Calculated properties

- Ba₃Mn₂CoO₉ (No. 160), neutral Ba vacancy (site 1 of 3), supercell size: 30 atoms: DFT (PBEsol) DOS near EF (about ±0.4 eV) 0.495 states/eV per atom, degree of spin polarisation around EF -38.90 %, M_tot per cell 3.715 μB, maximum site-projected spin moment 2.308 μB
- rock-salt GaTe (No. 225), substitutional B on the Te site, 1 in every 16 substituted: DFT (r2SCAN) DOS near EF (about ±0.4 eV) 0.343 states/eV per atom
- TiAgCuAl₉ (No. 99): AM05 DOS near EF (about ±0.4 eV) 0.411 states/eV per atom
- Ta₇Mo (No. 10), substitutional Nb on the Ta site (site 2 of 4), 1 in every 28 substituted: MGGAC DOS near EF (about ±0.4 eV) 1.113 states/eV per atom
- monoclinic BaBiO₃ (No. 12): WC DOS near EF (about ±0.4 eV) 0.079 states/eV per atom
- Hf₅TiC₃N₃ (No. 156): hybrid DFT (HSE06) DOS near EF (about ±0.4 eV) 0.205 states/eV per atom
- Rh2AgSn4 (R-3m), Pt substituting for Rh, 1 in 8: DFT (r2SCAN) DOS near EF (about ±0.4 eV) 0.386 states/eV per atom
- orthorhombic PVO₄ (No. 63), neutral P vacancy, supercell size: 36 atoms: DFT (PBEsol) (remark: not the ground state) DOS near EF (about ±0.4 eV) 0.306 states/eV per atom, degree of spin polarisation around EF 99.85 %, M_tot per cell 7 μB, maximum site-projected spin moment 1.221 μB
- Y₃MnAl₃Si₂ (No. 189), substitutional Sc on the Y site, 1 in every 9 substituted: DFT (r2SCAN) (remark: not the ground state) DOS near EF (about ±0.4 eV) 0.411 states/eV per atom, degree of spin polarisation around EF -21.04 %, M_tot per cell 6.787 μB, maximum site-projected spin moment 2.867 μB
- YNi₃Cu₉ (No. 2), substitutional Pd on the Ni site (next to 8 Cu and 2 Ni), 1 in every 6 substituted: r²SCAN+rVV10 DOS near EF (about ±0.4 eV) 0.478 states/eV per atom
- VNi (Cmmm): DFT (r2SCAN) DOS near EF (about ±0.4 eV) 1.195 states/eV per atom
- LaIrPd (No. 74): r²SCAN+SOC DOS near EF (about ±0.4 eV) 0.640 states/eV per atom
- YPt₆B₂ (No. 191), neutral Y vacancy, supercell size: 54 atoms: SCAN+rVV10 DOS near EF (about ±0.4 eV) 0.302 states/eV per atom
- BaNiSb (No. 198): DFT (r2SCAN) DOS near EF (about ±0.4 eV) 0.605 states/eV per atom
- Mg2Sc2Pd (I4/mmm), neutral Sc-on-Pd antisite, 25-atom cell: revTPSS DOS near EF (about ±0.4 eV) 0.908 states/eV per atom
- Mg6RhAg (I4/mmm), neutral Rh vacancy, 72-atom cell: DFT (r2SCAN) DOS near EF (about ±0.4 eV) 0.334 states/eV per atom